According to DFT-r2SCAN, the neutral Pb vacancy in ordered PbS₀.₅Se₀.₅ (R3̄m, no. 166) (28-atom cell, from the pure elements) (remark: doubtful: it includes the strain energy of another functional's geometry) has a formation energy E_f of 2.71 eV.

According to PET-OMAD-S (machine-learned potential), a neutral In-on-Sb antisite (site 1 of 2) in a sheet of ScInSb₂Te₆ (20-atom cell, from the pure elements) has a formation energy E_f of -0.31 eV.

According to DFT-r2SCAN, neutral N at an interstitial site in platinum (27-atom cell, from the pure elements) (remark: doubtful: it includes the strain energy of another functional's geometry) has a formation energy E_f of 2.77 eV.

According to DFT (LDA), a neutral Se-on-Te antisite in Hf2Se3Te (P3m1) (24-atom cell, from the pure elements) (remark: doubtful: it includes the strain energy of another functional's geometry) has a formation energy E_f of -0.75 eV.